Simulation summary

Q: What does r²SCAN with HSE06 band edges give for La on Si's site in diamond cubic Si (Fd-3m) (remark: this method missed its lab check)?
A: The highest stable charge is 1 e and the lowest stable charge is -1 e.

Task: estimate the hybrid DFT (HSE06) result for a selenium dopant on a germanium site (Se_Ge) in zinc-blende Ge0.5Si0.5 (remark: a further charge may be stable).
Answer: highest stable charge 2 e and lowest stable charge 0.00 e